Crystal	Symmetry	Functional	Result
Na5TaS4Br2	Amm2	r2SCAN+rVV10	avg. Bader vol. (Na) 10.1 Å³; avg. Bader vol. (Ta) 14.7 Å³; avg. Bader vol. (S) 39.4 Å³; avg. Bader vol. (Br) 44.1 Å³
MnFe2Rh9	P4/mmm	r²SCAN	avg. Bader vol. (Mn) 9.8 Å³; avg. Bader vol. (Fe) 9.8 Å³; avg. Bader vol. (Rh) 14.8 Å³
Ga3AsTe2Se	Cm	r2SCAN+rVV10 shifted to the HSE06 gap	long-wavelength limit of the optical refractive index n∞ 3.02; ε_inf 9.13; real part of the complex refractive index at 589 nm 3.52; long-wavelength birefringence 0.048; birefringence (λ = 589 nm) 0.045; optical absorption edge at 1 μm⁻¹ (direct transitions only) 1.78 eV
Sc2MgCu2Au2Al	P-4m2	r²SCAN	CIE L* 75; colour parameter a* 7; CIE 1976 b* coordinate 14; CIELAB chroma C* 16
Y2Co3Ga5	Ibam	r2SCAN+SOC	magnetic anisotropy constant K 0.38 MJ/m³; magneto-crystalline anisotropy energy E_MCA 0.13 meV per magnetic atom; magnetic polarization J (spin only) 0.06 T
VCoNi2	I-4m2	r²SCAN	N(EF) 0.69 per eV per atom
Ni5GaB2	Immm	r²SCAN	cell volume per atom 10 Å^3/atom
TlFeNpO6	P-31c	r²SCAN	shortest Fe–O distance 2.02 angstrom; shortest Np–O distance 2.06 angstrom; shortest Tl–O distance 2.29 angstrom
CrCo5Al6	Cmmm	r²SCAN	N(EF) 0.22 per eV per atom
Hf2Ta2Pd	I4/mmm	r²SCAN	N(EF) 0.80 per eV per atom
Rh4IrZn	Pmmm	r²SCAN	small-sphere absorption in water over the 400–700 nm range 8.0 μm²/μm³; small-sphere absorption in water over the 700–1350 nm range 1.7 μm²/μm³
La6Sn2NF	Fm-3m	r2SCAN+rVV10	ħω_p (intraband, unscreened) 4.29 eV; lowest plasmon energy ħω_pl 9.34 eV; plasmonic figure of merit −ε′/ε″ at 633 nm 0.06; solar-weighted absorptance of an optically thick sample 45 %; visible transmittance T_vis at a film thickness of 10 nm 33 %; mean imaginary part of the interband dielectric function from 800 to 2500 nm 19